- a-TiO$_2$ with an OH site density of 4.1 sites/nm², reaction O-H* + Ru(EtCp)2 → O-Ru(EtCp)* + EtCpH (Ru(EtCp)2 = bis(ethylcyclopentadienyl)ruthenium) at a full inhibitor layer of (dimethylamino)trimethylsilane (bound by SiMe3(NMe2) + H* → SiC3H9* + C2H7N; 3.4 per nm²), less one molecule per cell,, 1.46 nm² cell: r2SCAN+rVV10 (remark: not checked against measurements; one patch of a glass that a learned potential made) E$_{TS}$ − E(separated reactants) 1.09 eV, barrier height measured from the adsorbed state 2.05 eV, change in transition-state energy due to the inhibitor (inhibited − uninhibited, most favorable site on each) 0.68 eV, energy of the adsorbed products relative to the separated reactants 0.04 eV, reaction energy from the separated reactants to the separated products 1.33 eV